hybrid DFT (HSE06) run on Al3Fe5 (space group Im-3m), +2% biaxial strain in the (001) plane, other dimensions held finished: net spin moment = 1.63 μB per atom
DFT-PBEsol run on PdMn3Ti4 (space group P4/mmm), +1.6% uniaxial strain along [110] finished: net spin moment = 0.06 μB per atom
MS2 run on RuCs2I6 (space group Fm-3m) finished: net spin moment = 0.22 μB per atom
DFT-PBEsol run on Pd5MnSb (space group P4/mmm) finished: net spin moment = 0.63 μB per atom
LAK run on MoFe3 (space group Pm-3n), on the lattice of CrFe3 (remark: doubtful) finished: net spin moment = 1.48 μB per atom
DFT-PBEsol run on Zn2MnSrBaAs2O2 (space group I4mm), -0.5% biaxial strain in the (001) plane finished: net spin moment = 0.50 μB per atom
MN12-SX run on AlRuCrHf (space group F-43m), spins up-up-down-down finished: net spin moment = 0.00 μB per atom
DFT-PBEsol run on H4NiO2Br2 (space group C2/m) finished: net spin moment = 0.22 μB per atom
DFT (LDA) run on MnTaSe5 (space group P2_1/m), spins ferromagnetic finished: net spin moment = 0.51 μB per atom
r2SCAN+rVV10 run on Fe3Cr5Mn3Si5 (space group R3m), +3% biaxial strain in the (0001) plane, other dimensions held (remark: doubtful) finished: net spin moment = 1.43 μB per atom
hybrid DFT (HSE06) run on Co3Ru6Mo (space group P3m1), +3% biaxial strain in the (10-10) plane, other dimensions held finished: net spin moment = 0.69 μB per atom
DFT (r2SCAN) run on Co4Ir2MoTa (space group Cmmm), +1.5% uniaxial strain along [001] finished: net spin moment = 0.29 μB per atom
hybrid DFT (HSE06) run on Mn2S3 (space group R-3c) finished: net spin moment = 0.00 μB per atom
vdW-DF2 run on KRbMnF5 (space group Pmmm) finished: net spin moment = 0.50 μB per atom
DFT-PBEsol run on CoCaS2O8 (space group C2/m), +0.5% uniaxial strain along [100] finished: net spin moment = 0.25 μB per atom
DFT (r2SCAN) run on Fe2CuInS4 (space group I-42m) finished: net spin moment = 0.00 μB per atom
DFT (r2SCAN) run on NiPt5Mn4 (space group P4/mmm), at 1.5 GPa finished: net spin moment = 1.92 μB per atom
DFT (LDA) run on Al2Mn3PdZr2 (space group P3m1), spins ferromagnetic finished: net spin moment = 1.03 μB per atom
r2SCAN-L run on PtPd5Co6Fe4 (space group P-1) finished: net spin moment = 1.51 μB per atom
hybrid DFT (HSE06) run on Mg6MnO8 (space group Fm-3m), -0.5% uniaxial strain along [001] finished: net spin moment = 0.20 μB per atom
DFT (r2SCAN) run on Al3FeMn2 (space group P4/mmm) finished: net spin moment = 0.01 μB per atom
hybrid DFT (HSE06) run on Co2RuFeY4 (space group Pm) (remark: doubtful: the cells may be in different spin or electronic states, so their differences needn't come from the stated change) finished: net spin moment = 0.56 μB per atom
HISS run on CoMn3 (space group P4/nmm) finished: net spin moment = 3.17 μB per atom
GAM run on GaFe6Ge (space group P4/mmm) finished: net spin moment = 1.91 μB per atom